Simulation summary

| Compound | Space group | Case | Theory | Remark | Result |
|---|---|---|---|---|---|
| Sn2CdPb2S5 | R3m | - | HSE06 | - | calculated Eg 0.60 eV |
| MnAu5Ag2 | I4/mmm | - | PBEsol | - | density of states within about 0.2 eV of the Fermi energy 0.322 states/eV per atom; spin polarization near EF -11.18 %; maximum site-projected spin moment 3.990 μB; orbital contribution to the magnetic moment of the most magnetic element -0.012 μB; Voigt–Reuss–Hill shear modulus 36.64 GPa; E_VRH 101.7 GPa |
| AgCNSe | Pnnm | - | r²SCAN | - | maximum distance from N to its first-shell neighbors 1.169 Å |
| full-Heusler GaCo2Zr | - | - | PBEsol | - | orbital contribution to the magnetic moment of the most magnetic element 0.018 μB |
| BePb3S2Se2 | R3m | - | mBEEF | doubtful: it includes the strain energy of another functional's geometry | E_f -0.37 eV atom⁻¹ |
| C4H4O2 | P2_1 | - | mTASK | - | calculated smallest direct gap 4.939 eV |
| Co2ZrAs2 | P-3m1 | with the lattice vectors of ZrCo2P2 | HSE06 | - | calculated Eg 0.00 eV |
| Zn7MgSe8 | I-42m | - | HSE06 | - | calculated smallest direct gap 2.553 eV |